{"formula": "aqueous conversion of [In(C7H6N2)(H2O)5]³⁺ (octahedral, singlet, ligand bound by 1 ring N, protonated at ring N) to [In(C7H6N2)(H2O)6]³⁺ (pentagonal bipyramidal, singlet, ligand bound by 1 ring N, protonated at ring N)", "case": "balanced by liquid water; ligand, in any protonation state: benzimidazole", "xc": "ωB97M-V/SMD//B3LYP-D4 with no outer waters", "remark": "not checked against measurements", "standard Gibbs energy change at 25 °C [kJ mol⁻¹]": 20.1}
{"formula": "aqueous conversion of [Zn(OH)(H2O)5]⁺ (octahedral, singlet) to [Zn(OH)(H2O)3]⁺ (tetrahedral, singlet)", "case": "balanced by liquid water", "xc": "ωB97M-V/SMD//B3LYP-D4 with no outer waters", "remark": "not checked against measurements", "standard Gibbs energy change at 25 °C [kJ mol⁻¹]": 2.0}
{"formula": "the aqueous conversion of [Ti(SO4)(H2O)5]²⁺ (pentagonal bipyramidal, singlet, ligand bound by 2 sulfuryl O) to [Ti(HSO4)(OH)(H2O)5]²⁺ (pentagonal bipyramidal, singlet, ligand bound by 1 sulfuryl O, protonated at sulfuryl O)", "case": "balanced by liquid water; ligand, in any protonation state: sulfate", "xc": "r²SCAN-D4/SMD//B3LYP-D4 with no outer waters", "remark": "not checked against measurements", "standard Gibbs energy change at 25 °C [kJ mol⁻¹]": 25.8}
{"formula": "aqueous conversion of [TiO(OH)4]²⁻ (distorted square pyramidal, singlet) to [TiO2(OH)2]²⁻ (tetrahedral, singlet)", "case": "balanced by liquid water", "xc": "LC-ωPBE-D3(BJ)/SMD//B3LYP-D4 with no outer waters", "remark": "not checked against measurements", "standard Gibbs energy change at 25 °C [kJ mol⁻¹]": 15.7}
{"formula": "aqueous conversion of [Sc(C2O4)(H2O)5]⁺ (capped trigonal prismatic, singlet, ligand bound by 2 carboxyl O) to [Sc(C2O4)(H2O)4]⁺ (octahedral, singlet, ligand bound by 2 carboxyl O)", "case": "balanced by liquid water; ligand, in any protonation state: oxalate", "xc": "r²SCAN-D4/SMD//B3LYP-D4 with no outer waters", "remark": "not checked against measurements", "standard Gibbs energy change at 25 °C [kJ mol⁻¹]": 7.2}
{"formula": "aqueous conversion of [Mn(HO2)3(H2O)3]⁻ (distorted octahedral, sextet, ligand bound by 2 O and 1 OH, protonated at O ×2 and coordinated O) to [Mn(HO2)3(H2O)2]⁻ (trigonal bipyramidal, sextet, ligand bound by 3 O, protonated at O ×3)", "case": "balanced by liquid water; ligand, in any protonation state: peroxide", "xc": "LC-ωPBE-D3(BJ)/SMD//B3LYP-D4 with no outer waters", "remark": "not checked against measurements", "standard Gibbs energy change at 25 °C [kJ mol⁻¹]": -14.1}
{"formula": "aqueous conversion of [Mn(NH3)(OH)(H2O)4]⁺ (octahedral, sextet) to [Mn(NH3)(OH)(H2O)3]⁺ (trigonal bipyramidal, sextet)", "case": "balanced by liquid water", "xc": "ωB97M-V/SMD//B3LYP-D4 with no outer waters", "remark": "not checked against measurements", "standard Gibbs energy change at 25 °C [kJ mol⁻¹]": 2.5}
{"formula": "aqueous conversion of [Zn(C3H3O4)(H2O)5]⁺ (octahedral, singlet, ligand bound by 1 carboxyl O, protonated at carboxyl O) to [Zn(C3H3O4)(H2O)3]⁺ (trigonal bipyramidal, singlet, ligand bound by 2 carboxyl O, protonated at carboxyl O)", "case": "balanced by liquid water; ligand, in any protonation state: malonate", "xc": "PBE0-D3(BJ)/SMD//B3LYP-D4 with no outer waters", "remark": "not checked against measurements", "standard Gibbs energy change at 25 °C [kJ mol⁻¹]": 3.9}
{"formula": "aqueous conversion of [MoO2(C2H3O2)(OH)(H2O)2] (distorted octahedral, singlet, ligand bound by 1 carboxyl O) to [MoO2(C2H3O2)(OH)] (trigonal bipyramidal, singlet, ligand bound by 2 carboxyl O)", "case": "balanced by liquid water; ligand, in any protonation state: acetate", "xc": "LC-ωPBE-D3(BJ)/SMD//B3LYP-D4 with no outer waters", "remark": "not checked against measurements", "standard Gibbs energy change at 25 °C [kJ mol⁻¹]": -7.8}
{"formula": "aqueous conversion of [Bi(C3H4N2)(OH)(H2O)5]²⁺ (distorted pentagonal bipyramidal, singlet, ligand bound by 1 ring N, protonated at ring N) to [Bi(C3H4N2)(OH)(H2O)3]²⁺ (square pyramidal, singlet, ligand bound by 1 ring N, protonated at ring N)", "case": "balanced by liquid water; ligand, in any protonation state: imidazole", "xc": "PBE0-D3(BJ)/SMD//B3LYP-D4 with no outer waters", "remark": "not checked against measurements", "standard Gibbs energy change at 25 °C [kJ mol⁻¹]": -14.5}
{"formula": "aqueous conversion of [Hf(H3SiO4)2(OH)2(H2O)2] (octahedral, singlet, ligand bound by 2 O, protonated at O ×6) to [Hf(H3SiO4)2(OH)2(H2O)3] (pentagonal bipyramidal, singlet, ligand bound by 2 O, protonated at O ×6)", "case": "balanced by liquid water; ligand, in any protonation state: silicate", "xc": "ωB97M-V/SMD//B3LYP-D4 with 12 explicit outer waters and a learned potential's vibrations", "remark": "not checked against measurements; unsure by about 10 kJ/mol", "standard Gibbs energy change at 25 °C [kJ mol⁻¹]": 5.0}
{"formula": "aqueous conversion of [Zn(C4H2O4)(H2O)5] (octahedral, singlet, ligand bound by 1 carboxyl O) to [Zn(C4H2O4)(H2O)4] (trigonal bipyramidal, singlet, ligand bound by 1 carboxyl O)", "case": "balanced by liquid water; ligand, in any protonation state: maleate", "xc": "ωB97M-V/SMD//B3LYP-D4 with no outer waters", "remark": "not checked against measurements", "standard Gibbs energy change at 25 °C [kJ mol⁻¹]": 11.3}
{"formula": "aqueous conversion of [In(NH3)2(OH)(H2O)3]²⁺ (distorted octahedral, singlet) to [In(NH3)2(OH)(H2O)2]²⁺ (trigonal bipyramidal, singlet)", "case": "balanced by liquid water", "xc": "r²SCAN-D4/SMD//B3LYP-D4 with no outer waters", "remark": "not checked against measurements", "standard Gibbs energy change at 25 °C [kJ mol⁻¹]": 13.6}
{"formula": "aqueous conversion of C6H8NO6⁻ (singlet, protonated at amine N and carboxyl O) to C6H8NO6⁻ (singlet, closed by a hydrogen bond from an acidic OH to another of its oxygens, protonated at amine N and carboxyl O)", "case": "ligand, in any protonation state: nitrilotriacetate", "xc": "PBE0-D3(BJ)/SMD//B3LYP-D4 with no outer waters", "remark": "not checked against measurements", "standard Gibbs energy change at 25 °C [kJ mol⁻¹]": -0.4}
{"formula": "aqueous conversion of [Cd(HO2)3(H2O)2]⁻ (distorted trigonal bipyramidal, singlet, ligand bound by 3 O, protonated at O ×3) to [Cd(HO2)3(H2O)]⁻ (tetrahedral, singlet, ligand bound by 3 O, protonated at O ×3)", "case": "balanced by liquid water; ligand, in any protonation state: peroxide", "xc": "LC-ωPBE-D3(BJ)/SMD//B3LYP-D4 with no outer waters", "remark": "not checked against measurements", "standard Gibbs energy change at 25 °C [kJ mol⁻¹]": -4.3}
{"formula": "aqueous conversion of [Ga(C6H4O2)2(H2O)]⁻ (trigonal bipyramidal, singlet, ligand bound by 4 phenolic O) to [Ga(C6H4O2)2]⁻ (tetrahedral, singlet, ligand bound by 4 phenolic O)", "case": "balanced by liquid water; ligand, in any protonation state: catecholate", "xc": "r²SCAN-D4/SMD//B3LYP-D4 with no outer waters", "remark": "not checked against measurements", "standard Gibbs energy change at 25 °C [kJ mol⁻¹]": 8.3}